According to r2SCAN, Ba2Br6Ca in P-62m, hexagonal has a low-frequency dielectric constant of 11.4.
In experiments on GeTe (amorphous), the optical gap is 0.7 eV (298 K, Tauc extrapolation, optical absorption). At the rev-vdW-DF2 level, beta-germanium telluride shows a theoretical Eg of 0.34 eV.
According to r2SCAN, SrCo2PtO6 in C2/m has an E_f of -1.56 eV/atom.
According to HSE06, LaO12Sb5 in R-3m, rhombohedral has a theoretical Eg of 4.70 eV.